Calculated properties

We ran HSE06 on Cs<sub>2</sub>In<sub>4</sub>O<sub>7</sub> in P-31m and found that its calculated direct gap E<sub>g</sub>^dir is 3.12 eV and its calculated E<sub>g</sub> (with SOC) is 3.02 eV. We ran r²SCAN+U on Zn<sub>2</sub>NiSeO<sub>6</sub> in C2/c and found that its incompressibility is 165 GPa. When ErMgNi in Cmcm is calculated with r2SCAN, the E<sub>form</sub> is -0.33 eV per atom. We ran r²SCAN+rVV10 on a (110)-oriented GaZr<sub>3</sub>N<sub>4</sub> surface in Pm-3m and found that its electron work function is 2.65 eV. We ran r2SCAN on chromium niobate (CrNbO<sub>4</sub>) in I4<sub>1</sub>md and found that its net magnetic moment μ is 0.00 μB/atom. When a (010)-oriented Ga<sub>2</sub>GeO<sub>5</sub> surface in P-1 is calculated with r2SCAN, the surface formation energy is 0.92 J/m2. We ran r2SCAN on RaCa<sub>2</sub>O<sub>3</sub> in P-3m1 and found that its E<sub>form</sub> is -2.86 eV per atom. We ran r2SCAN on Zr<sub>2</sub>V<sub>3</sub>Ni in P6<sub>3</sub>/mmc and found that its crystallographic density D<sub>x</sub> is 6.85 g/cm³, its decomposition energy ΔE<sub>d</sub> (compound minus competing phases) is 27 meV per atom, its E<sub>coh</sub> is 5.13 eV per atom and its DOS at the Fermi level is 0.78 per eV per atom.